Calculated properties

crystal & space group & functional & remark & result \\
\hline
manganese indium carbide Mn$_2$InC$_2$ & Cmmm, no. 65 & hybrid DFT (HSE06) & not the ground state; doubtful & softest optical mode frequency at q = 0 (negative if unstable) 36.07 cm-1 \\
Ga$_7$P$_2$N$_3$Sb$_2$ & R3m, no. 160 & DFT (r2SCAN) & - & calculated energy gap 0.00 eV \\